Calculated properties

Task: estimate the r2SCAN+rVV10 result for HgC₄N₂H₄Br₂ [C2/m, no. 12].
Answer: mean Bader charge on mercury atoms 0.86 e, mean Bader charge on carbon atoms 0.56 e, mean Bader charge on nitrogen atoms -1.29 e, mean Bader charge on hydrogen atoms 0.13 e and mean Bader charge on bromine atoms -0.51 e